Calculated properties

Calculations on BeSnGe2P4 (#82) with r²SCAN yield a ρ of 3.979 g/cm^3, an average nearest-neighbor distance ⟨dNN⟩ of 2.276 angstrom, a unit cell dimension a of 5.672 angstrom and a Sn-site bond length averaged over the 4 nearest neighbours of 2.570 angstrom.

With GGA-PBEsol, we obtain for YLuV2O8 (#82) a ρ of 5.992 g/cm^3, an average nearest-neighbor distance ⟨dNN⟩ of 1.822 angstrom, a unit cell dimension a of 4.979 angstrom, a c-axis lattice parameter of 11.04 angstrom and an Y-site bond length averaged over the 8 nearest neighbours of 2.342 angstrom.

Calculations on Ge2Bi2TeSe5 (Cm) with r²SCAN+D3(BJ) yield a ρ of 6.192 g/cm^3, an average nearest-neighbor distance ⟨dNN⟩ of 2.509 angstrom, a unit cell dimension a of 6.984 angstrom, a lattice parameter b of 11.96 angstrom, a c-axis lattice parameter of 6.972 angstrom and an interaxial angle β in the conventional cell of 91.06 deg.

With r²SCAN, we obtain for BePb2SSe2 (#164) a ρ of 7.299 g/cm^3, an average nearest-neighbor distance ⟨dNN⟩ of 2.770 angstrom, a unit cell dimension a of 3.963 angstrom, a c-axis lattice parameter of 10.26 angstrom and a Be-site bond length averaged over the 6 nearest neighbours of 2.613 angstrom.

Calculations on ZnRh2NiC (#123) with r²SCAN yield a ρ of 9.480 g/cm^3, an average nearest-neighbor distance ⟨dNN⟩ of 2.093 angstrom, a unit cell dimension a of 4.015 angstrom, a c-axis lattice parameter of 3.715 angstrom and a Zn-site bond length averaged over the 12 nearest neighbours of 2.770 angstrom.

With r²SCAN, we obtain for zinc-blende cadmium telluride (ε_[001] = +2%, uniaxial) a ρ of 5.630 g/cm^3, an average nearest-neighbor distance ⟨dNN⟩ of 2.844 angstrom, a shortest Te–X distance (X in the first shell) of 2.844 angstrom, a maximum distance from Te to its first-shell neighbors of 2.844 angstrom and an average strain perpendicular to the loading direction of -0.798 %. As measured, unstrained CdTe (cubic, F-43m) has a density of 5.87 g/cm³ (300 K).

With r²SCAN, we obtain for CuZr2As3 (P-4m2) a ρ of 7.063 g/cm^3, an average nearest-neighbor distance ⟨dNN⟩ of 2.694 angstrom, a unit cell dimension a of 3.702 angstrom, a c-axis lattice parameter of 8.075 angstrom and a Zr-site bond length averaged over the 9 nearest neighbours of 2.814 angstrom.

With r²SCAN, we obtain for Mg4SiGeO8 (#216) a ρ of 3.988 g/cm^3, an average nearest-neighbor distance ⟨dNN⟩ of 1.812 angstrom, a unit cell dimension a of 8.158 angstrom, a mean interatomic distance between silicon and its 4 nearest neighbouring atoms of 1.673 angstrom and a mean interatomic distance between germanium and its 4 nearest neighbouring atoms of 1.771 angstrom.

Calculations on calcium metasilicate (CaSiO3) (#74) with HSE yield a ρ of 4.250 g/cm^3, an average nearest-neighbor distance ⟨dNN⟩ of 1.906 angstrom, a unit cell dimension a of 5.045 angstrom, a lattice parameter b of 7.117 angstrom, a c-axis lattice parameter of 5.056 angstrom and a Si-site bond length averaged over the 6 nearest neighbours of 1.788 angstrom. Measurements on CaSiO3 (wollastonite, triclinic, P-1) find a density of 2.8 g/cm³ (specific gravity).

With r²SCAN, we obtain for ScTaAg8 (#83) a ρ of 10.41 g/cm^3, an average nearest-neighbor distance ⟨dNN⟩ of 2.866 angstrom, a unit cell dimension a of 6.566 angstrom, a c-axis lattice parameter of 4.030 angstrom and a Ta-site bond length averaged over the 12 nearest neighbours of 2.882 angstrom.

Calculations on NbRu2In (#225) with r²SCAN yield a ρ of 10.68 g/cm^3, an average nearest-neighbor distance ⟨dNN⟩ of 2.745 angstrom, a unit cell dimension a of 6.340 angstrom and a Nb-site bond length averaged over the 8 nearest neighbours of 2.745 angstrom.

With HSE, we obtain for CdBiO2I (I4mm) a ρ of 7.609 g/cm^3, an average nearest-neighbor distance ⟨dNN⟩ of 2.478 angstrom, a unit cell dimension a of 3.962 angstrom, a c-axis lattice parameter of 13.36 angstrom and a Cd-site bond length averaged over the 4 nearest neighbours of 2.290 angstrom.